{"compound": "film of TiSb2(110) on ScPO4(110)", "method": "r2SCAN+rVV10", "remark": "this method failed a lab check: work of separation", "work of separation [J/m²]": 1.01}
{"compound": "Mo2C(110)/Sr(111) interface", "method": "r2SCAN+rVV10", "work of separation [J/m²]": 2.23, "contact angle [degrees]": 0, "spacing [Å]": 2.10}
{"compound": "film of Ba2ZrS4(001) on t-ZrO2(001)", "method": "r2SCAN+rVV10", "work of separation [J/m²]": 0.87, "shortest distance across [Å]": 2.67, "interface dipole [eV]": -1.67}
{"compound": "film of YP(100) on SrNb2O6(011)", "method": "r2SCAN+rVV10", "remark": "this method failed a lab check: work of separation", "work of separation [J/m²]": 0.72}
{"compound": "film of ZrSiSe(001) on Sr4As2O(001)", "method": "r2SCAN+rVV10", "remark": "this method failed a lab check: work of separation", "work of separation [J/m²]": 0.55}
{"compound": "film of Zr3Si(100) on Dy(10-10)", "method": "r2SCAN+rVV10", "work of separation [J/m²]": 2.77, "shortest distance across [Å]": 2.83, "contact potential [eV]": 0.32}
{"compound": "film of CuTe(001) on GeS(100)", "method": "r2SCAN+rVV10", "remark": "this method failed a lab check: work of separation", "work of separation [J/m²]": 0.33}
{"compound": "C-terminated MoC(0001)/Sr(111) interface", "method": "r2SCAN+rVV10", "work of separation [J/m²]": 3.32, "work of adhesion (at most twice the metal's surface energy) [J/m²]": 0.86, "contact angle [degrees]": 0, "spacing [Å]": 1.77}
{"compound": "film of Bi12GeO20(110) on In2O3(110)", "method": "r2SCAN+rVV10", "work of separation [J/m²]": 1.32, "shortest distance across [Å]": 2.10, "interface dipole [eV]": 0.09}
{"compound": "film of CaF2(110) on Sr3V2O8(01-12)", "method": "r2SCAN+rVV10", "work of separation [J/m²]": 1.09, "shortest distance across [Å]": 2.22, "interface dipole [eV]": -0.76}
{"compound": "GaPO4(01−12)/Ag(001) interface", "method": "r2SCAN+rVV10", "remark": "this method failed a lab check: a work of adhesion's change between two substrates", "work of separation [J/m²]": 0.73, "work of adhesion (at most twice the metal's surface energy) [J/m²]": 0.73, "contact angle [degrees]": 116}
{"compound": "film of SrWO4(001) on FeS2(100)", "method": "r2SCAN+rVV10", "work of separation [J/m²]": 1.28, "shortest distance across [Å]": 2.10, "interface dipole [eV]": -0.74}
{"compound": "film of hexagonal La(0001) on Cu3Al(001)", "method": "r2SCAN+rVV10", "work of separation [J/m²]": 2.49, "shortest distance across [Å]": 2.74, "contact potential [eV]": -1.47}
{"compound": "ZnO(10−10)/Pt(111) interface", "method": "r2SCAN+rVV10", "remark": "this method failed a lab check: a work of adhesion's change between two substrates", "work of separation [J/m²]": 1.65, "work of adhesion (at most twice the metal's surface energy) [J/m²]": 1.65, "contact angle [degrees]": 102}
{"compound": "BaWO4(001)/Pt(001) interface", "method": "r2SCAN+rVV10", "remark": "this method failed a lab check: a work of adhesion's change between two substrates", "work of separation [J/m²]": 0.85, "work of adhesion (at most twice the metal's surface energy) [J/m²]": 0.85, "contact angle [degrees]": 131}
{"compound": "film of hexagonal NbN(10-10) on SrAg5(10-10)", "method": "r2SCAN+rVV10", "work of separation [J/m²]": 1.81, "shortest distance across [Å]": 2.28, "contact potential [eV]": 2.37}